Calculated properties

- amorphous Ga-Zn-O with Ga:Zn = 1:5, Zn atom (bonded to 4 O; 3.86 Å from the defect) at an O vacancy holding one H (charge +1; as H on metal; the missing O was bonded to 4 Zn; nearest metals Zn at 1.6 Å, Zn at 2.0 Å, Zn at 2.1 Å, Zn at 2.9 Å and Zn at 3.5 Å): r2SCAN (remark: not checked against measurements; a learned potential made the glass; without the cell's charged background, about 0.2 eV higher per unit of positive charge; with the core hole its sign may differ) initial-state Zn 1s binding-energy shift (relative to its element's mean in the defect-free film) -0.19 eV, initial-state Zn 1s binding-energy shift (relative to the same atom without the defect) -0.03 eV
- amorphous indium gallium zinc oxide with an atomic ratio of In:Ga:Zn = 5:1:6, Zn atom (bonded to 4 O; 3.14 Å from the defect) at interstitial H (charge -1; as a hydroxyl; nearest metals Zn at 2.6 Å, In at 2.7 Å, Ga at 2.8 Å, In at 2.9 Å and In at 2.9 Å): r2SCAN (remark: not checked against measurements; a learned potential made the glass; it may ionize in a larger cell; metals trap two of the electrons, and in HSE06 such forms are almost never as stable as charge +1; without the cell's charged background, about 0.2 eV higher per unit of positive charge; with the core hole its sign may differ) initial-state Zn 1s binding-energy shift (relative to its element's mean in the defect-free film) 0.05 eV, initial-state Zn 1s binding-energy shift (relative to the same atom without the defect) 0.14 eV
- amorphous Ga-Zn-O with Ga:Zn = 2:1, Zn atom (bonded to 4 O; 3.31 Å from the defect) at interstitial H (charge -1; as a hydroxyl; nearest metals Ga at 2.4 Å, Zn at 2.5 Å, Ga at 2.7 Å, Zn at 2.8 Å and Ga at 2.9 Å): r2SCAN (remark: not checked against measurements; a learned potential made the glass; metals trap two of the electrons; includes a lasting rearrangement of the glass; without the cell's charged background, about 0.2 eV higher per unit of positive charge; with the core hole its sign may differ) initial-state Zn 1s binding-energy shift (relative to its element's mean in the defect-free film) 0.16 eV, initial-state Zn 1s binding-energy shift (relative to the same atom without the defect) 0.20 eV
- low-density amorphous structure of InGaZnO4 at 5.24 grams per cubic centimetre, Zn atom (bonded to 5 O; 3.82 Å from the defect) at an O vacancy with one H 3.9 Å away (charge -1; as H on metal; the missing O was bonded to 2 In and 1 Ga; the metals nearest to the vacant site are In at 1.6 Å, In at 2.0 Å, In at 2.9 Å, In at 3.5 Å and Ga at 3.5 Å): r2SCAN (remark: not checked against measurements; a learned potential made the glass; metals trap two of the electrons, and in HSE06 such forms are almost never as stable as charge +1; without the cell's charged background, about 0.2 eV higher per unit of positive charge; with the core hole its sign may differ) initial-state Zn 1s binding-energy shift (relative to its element's mean in the defect-free film) 0.13 eV, initial-state Zn 1s binding-energy shift (relative to the same atom without the defect) 0.12 eV
- amorphous indium gallium zinc oxide with an atomic ratio of In:Ga:Zn = 1:3:6, Zn atom (bonded to 4 O; 3.85 Å from the defect) at an O vacancy (charge 0; the missing O was bonded to 1 Ga and 3 Zn; nearest metals Zn at 1.5 Å, Ga at 1.6 Å, Zn at 2.0 Å, Zn at 2.7 Å and Zn at 3.5 Å): r2SCAN (remark: not checked against measurements; a learned potential made the glass; with the core hole its sign may differ) initial-state Zn 1s binding-energy shift (relative to its element's mean in the defect-free film) 0.19 eV, initial-state Zn 1s binding-energy shift (relative to the same atom without the defect) 0.26 eV
- amorphous In-Zn-O with In:Zn = 1:3, Zn atom (neighbours O at 1.94, 1.98 and 2.00 Å; H at 1.64 Å; nearest metal Zn at 2.74 Å; 1.64 Å from the defect) at an O vacancy holding one H (charge -1; as H on metal; the missing O was bonded to 2 In and 2 Zn; nearest metals Zn at 1.9 Å, In at 1.9 Å, Zn at 2.1 Å, In at 2.4 Å and Zn at 2.7 Å): r2SCAN (remark: not checked against measurements; a learned potential made the glass; it may ionize in a larger cell; metals trap two of the electrons, and in HSE06 such forms are almost never as stable as charge +1; without the cell's charged background, about 0.2 eV higher per unit of positive charge; with the core hole its sign may differ) initial-state Zn 1s binding-energy shift (relative to its element's mean in the defect-free film) 0.32 eV, initial-state Zn 1s binding-energy shift (relative to the same atom without the defect) 0.35 eV
- amorphous Ga-Zn oxide (Ga:Zn = 1:1), Zn atom (bonded to 3 O; to 4 O without the defect; 1.82 Å from the defect) at an O vacancy (charge 0; the missing O was bonded to 4 Zn; nearest metals Zn at 1.8 Å, Zn at 1.8 Å, Zn at 1.9 Å, Zn at 3.0 Å and Ga at 3.3 Å): r2SCAN (remark: not checked against measurements; a learned potential made the glass; with the core hole its sign may differ) initial-state Zn 1s binding-energy shift (relative to its element's mean in the defect-free film) 0.64 eV, initial-state Zn 1s binding-energy shift (relative to the same atom without the defect) 0.56 eV
- amorphous In-Zn-O with In:Zn = 1:5, Zn atom (bonded to 4 O and 1 H; to 4 O without the defect; 2.12 Å from the defect) at an O vacancy with one H 2.7 Å away (charge -1; as H on metal; the missing O was bonded to 4 Zn; the metals nearest to the vacant site are Zn at 1.6 Å, Zn at 1.7 Å, Zn at 1.7 Å, Zn at 2.8 Å and Zn at 3.1 Å): r2SCAN (remark: not checked against measurements; a learned potential made the glass; metals trap two of the electrons, and in HSE06 such forms are almost never as stable as charge +1; without the cell's charged background, about 0.2 eV higher per unit of positive charge; with the core hole its sign may differ) initial-state Zn 1s binding-energy shift (relative to its element's mean in the defect-free film) 0.33 eV, initial-state Zn 1s binding-energy shift (relative to the same atom without the defect) 0.14 eV
- amorphous In-Zn-O with In:Zn = 2:1, Zn atom (bonded to 4 O; 2.98 Å from the defect) at interstitial H (charge +1; as a hydroxyl; nearest metals Zn at 2.4 Å, Zn at 2.6 Å, In at 2.7 Å, In at 2.9 Å and In at 2.9 Å): r2SCAN (remark: not checked against measurements; a learned potential made the glass; without the cell's charged background, about 0.2 eV higher per unit of positive charge; with the core hole its sign may differ) initial-state Zn 1s binding-energy shift (relative to its element's mean in the defect-free film) 0.55 eV, initial-state Zn 1s binding-energy shift (relative to the same atom without the defect) 0.01 eV
- amorphous In-Zn-O with In:Zn = 1:2, Zn atom (bonded to 4 O; to 5 O without the defect; 2.23 Å from the defect) at interstitial H (charge +1; as a hydroxyl; nearest metals Zn at 2.2 Å, In at 2.5 Å, In at 2.7 Å, Zn at 2.8 Å and Zn at 2.9 Å): r2SCAN (remark: not checked against measurements; a learned potential made the glass; without the cell's charged background, about 0.2 eV higher per unit of positive charge; with the core hole its sign may differ) initial-state Zn 1s binding-energy shift (relative to its element's mean in the defect-free film) -0.14 eV, initial-state Zn 1s binding-energy shift (relative to the same atom without the defect) 0.03 eV
- amorphous indium gallium zinc oxide with an atomic ratio of In:Ga:Zn = 1:3:2, Zn atom (bonded to 5 O; 3.44 Å from the defect) at an O vacancy holding one H (charge -1; as H on metal; the missing O was bonded to 2 Ga and 1 Zn; nearest metals Ga at 1.6 Å, Zn at 1.7 Å, Ga at 1.9 Å, Ga at 2.9 Å and Zn at 3.4 Å): r2SCAN (remark: not checked against measurements; a learned potential made the glass; it may ionize in a larger cell; metals trap two of the electrons, and in HSE06 such forms are almost never as stable as charge +1; without the cell's charged background, about 0.2 eV higher per unit of positive charge; with the core hole its sign may differ) initial-state Zn 1s binding-energy shift (relative to its element's mean in the defect-free film) 0.04 eV, initial-state Zn 1s binding-energy shift (relative to the same atom without the defect) -0.11 eV
- amorphous indium gallium zinc oxide with an atomic ratio of In:Ga:Zn = 1:2:1, Zn atom (bonded to 4 O; 3.79 Å from the defect) at an O vacancy holding two H (charge +2; as one H on metal and a hydroxyl; the missing O was bonded to 2 In, 1 Ga and 1 Zn; nearest metals Zn at 2.0 Å, In at 2.2 Å, In at 2.3 Å, Ga at 2.5 Å and In at 3.4 Å): r2SCAN (remark: not checked against measurements; a learned potential made the glass; without the cell's charged background, about 0.2 eV higher per unit of positive charge; with the core hole its sign may differ) initial-state Zn 1s binding-energy shift (relative to its element's mean in the defect-free film) 0.90 eV, initial-state Zn 1s binding-energy shift (relative to the same atom without the defect) 0.29 eV
- amorphous In-Zn oxide (In:Zn = 1:1), Zn atom (bonded to 4 O; 3.48 Å from the defect) at an O vacancy holding one H (charge -1; as H on metal; the missing O was bonded to 1 In and 2 Zn; nearest metals Zn at 1.7 Å, In at 1.9 Å, Zn at 2.0 Å, Zn at 3.1 Å and Zn at 3.4 Å): r2SCAN (remark: not checked against measurements; a learned potential made the glass; it may ionize in a larger cell; metals trap two of the electrons, and in HSE06 such forms are almost never as stable as charge +1; without the cell's charged background, about 0.2 eV higher per unit of positive charge; with the core hole its sign may differ) initial-state Zn 1s binding-energy shift (relative to its element's mean in the defect-free film) 0.31 eV, initial-state Zn 1s binding-energy shift (relative to the same atom without the defect) -0.01 eV
- amorphous In-Ga-Zn oxide (In:Ga:Zn = 1:1:4), Zn atom (bonded to 4 O; to 5 O without the defect; 3.74 Å from the defect) at an O vacancy (charge +2; the missing O was bonded to 1 Ga and 2 Zn; nearest metals Zn at 2.1 Å, Zn at 2.3 Å, Ga at 2.9 Å, Zn at 3.1 Å and Zn at 3.2 Å): r2SCAN (remark: not checked against measurements; a learned potential made the glass; without the cell's charged background, about 0.2 eV higher per unit of positive charge; with the core hole its sign may differ) initial-state Zn 1s binding-energy shift (relative to its element's mean in the defect-free film) 0.39 eV, initial-state Zn 1s binding-energy shift (relative to the same atom without the defect) 0.27 eV
- amorphous indium gallium zinc oxide with an atomic ratio of In:Ga:Zn = 2:3:1, Zn atom (bonded to 4 O; 3.45 Å from the defect) at an O vacancy (charge 0; the missing O was bonded to 2 Ga and 1 Zn; nearest metals Ga at 1.6 Å, Ga at 1.7 Å, Zn at 2.7 Å, Ga at 3.4 Å and Zn at 3.5 Å): r2SCAN (remark: not checked against measurements; a learned potential made the glass; with the core hole its sign may differ) initial-state Zn 1s binding-energy shift (relative to its element's mean in the defect-free film) 0.09 eV, initial-state Zn 1s binding-energy shift (relative to the same atom without the defect) 0.02 eV
- amorphous Ga-Zn-O with Ga:Zn = 1:2, Zn atom (bonded to 4 O; 3.82 Å from the defect) at an O vacancy holding one H (charge +1; as H on metal; the missing O was bonded to 2 Ga and 1 Zn; nearest metals Zn at 1.9 Å, Ga at 2.0 Å, Ga at 2.4 Å, Zn at 3.2 Å and Ga at 3.3 Å): r2SCAN (remark: not checked against measurements; a learned potential made the glass; without the cell's charged background, about 0.2 eV higher per unit of positive charge; with the core hole its sign may differ) initial-state Zn 1s binding-energy shift (relative to its element's mean in the defect-free film) 0.14 eV, initial-state Zn 1s binding-energy shift (relative to the same atom without the defect) 0.17 eV
- amorphous In-Ga-Zn oxide (In:Ga:Zn = 2:1:3), Zn atom (bonded to 4 O; to 5 O without the defect; 3.02 Å from the defect) at an O vacancy (charge +2; the missing O was bonded to 2 In and 2 Zn; nearest metals In at 2.3 Å, In at 2.6 Å, Zn at 2.7 Å, Zn at 3.0 Å and Zn at 3.1 Å): r2SCAN (remark: not checked against measurements; a learned potential made the glass; without the cell's charged background, about 0.2 eV higher per unit of positive charge; with the core hole its sign may differ) initial-state Zn 1s binding-energy shift (relative to its element's mean in the defect-free film) 0.39 eV, initial-state Zn 1s binding-energy shift (relative to the same atom without the defect) 0.37 eV
- amorphous indium gallium zinc oxide with an atomic ratio of In:Ga:Zn = 5:1:3, Zn atom (bonded to 4 O; 3.88 Å from the defect) at interstitial H (charge -1; as a hydroxyl; nearest metals Zn at 2.3 Å, In at 2.6 Å, Ga at 2.8 Å, In at 2.9 Å and Zn at 3.0 Å): r2SCAN (remark: not checked against measurements; a learned potential made the glass; it may ionize in a larger cell; metals trap two of the electrons, and in HSE06 such forms are almost never as stable as charge +1; without the cell's charged background, about 0.2 eV higher per unit of positive charge; with the core hole its sign may differ) initial-state Zn 1s binding-energy shift (relative to its element's mean in the defect-free film) 0.20 eV, initial-state Zn 1s binding-energy shift (relative to the same atom without the defect) -0.01 eV
- amorphous In-Zn-O with In:Zn = 5:1, Zn atom (bonded to 4 O; 3.56 Å from the defect) at interstitial H (charge -1; as H on metal; nearest metals In at 1.9 Å, In at 1.9 Å, In at 2.3 Å, In at 3.0 Å and Zn at 3.6 Å): r2SCAN (remark: not checked against measurements; a learned potential made the glass; usually not the lowest form at this charge; without the cell's charged background, about 0.2 eV higher per unit of positive charge; with the core hole its sign may differ) initial-state Zn 1s binding-energy shift (relative to its element's mean in the defect-free film) 0.02 eV, initial-state Zn 1s binding-energy shift (relative to the same atom without the defect) -0.17 eV
- amorphous Ga-Zn-O with Ga:Zn = 5:1, Zn atom (bonded to 4 O; 3.23 Å from the defect) at interstitial H (charge -1; as H on metal; nearest metals Ga at 1.6 Å, Zn at 2.0 Å, Ga at 3.1 Å, Zn at 3.1 Å and Zn at 3.2 Å): r2SCAN (remark: not checked against measurements; a learned potential made the glass; usually not the lowest form at this charge; includes a lasting rearrangement of the glass; without the cell's charged background, about 0.2 eV higher per unit of positive charge; with the core hole its sign may differ) initial-state Zn 1s binding-energy shift (relative to its element's mean in the defect-free film) -0.33 eV, initial-state Zn 1s binding-energy shift (relative to the same atom without the defect) 0.01 eV
- amorphous indium gallium zinc oxide with an atomic ratio of In:Ga:Zn = 3:1:1, Zn atom (bonded to 4 O; 2.40 Å from the defect) at interstitial H (charge +1; as a hydroxyl; nearest metals Zn at 2.4 Å, In at 2.6 Å, In at 2.7 Å, In at 2.8 Å and In at 3.4 Å): r2SCAN (remark: not checked against measurements; a learned potential made the glass; without the cell's charged background, about 0.2 eV higher per unit of positive charge; with the core hole its sign may differ) initial-state Zn 1s binding-energy shift (relative to its element's mean in the defect-free film) -0.09 eV, initial-state Zn 1s binding-energy shift (relative to the same atom without the defect) 0.39 eV
- amorphous indium gallium zinc oxide with an atomic ratio of In:Ga:Zn = 1:1:2, Zn atom (bonded to 4 O; 3.52 Å from the defect) at an O vacancy holding one H (charge -1; as H on metal; the missing O was bonded to 1 In, 1 Ga and 2 Zn; nearest metals In at 2.0 Å, Zn at 2.0 Å, Zn at 2.1 Å, Ga at 2.2 Å and Zn at 3.4 Å): r2SCAN (remark: not checked against measurements; a learned potential made the glass; metals trap two of the electrons, and in HSE06 such forms are almost never as stable as charge +1; without the cell's charged background, about 0.2 eV higher per unit of positive charge; with the core hole its sign may differ) initial-state Zn 1s binding-energy shift (relative to its element's mean in the defect-free film) -0.38 eV, initial-state Zn 1s binding-energy shift (relative to the same atom without the defect) -0.06 eV
- amorphous indium gallium zinc oxide with an atomic ratio of In:Ga:Zn = 3:2:1, Zn atom (bonded to 4 O; 3.57 Å from the defect) at interstitial H (charge -1; as H on metal; nearest metals In at 1.8 Å, In at 2.2 Å, Ga at 3.0 Å, Zn at 3.6 Å and In at 3.7 Å): r2SCAN (remark: not checked against measurements; a learned potential made the glass; usually not the lowest form at this charge; includes a lasting rearrangement of the glass; without the cell's charged background, about 0.2 eV higher per unit of positive charge; with the core hole its sign may differ) initial-state Zn 1s binding-energy shift (relative to its element's mean in the defect-free film) -0.15 eV, initial-state Zn 1s binding-energy shift (relative to the same atom without the defect) 0.24 eV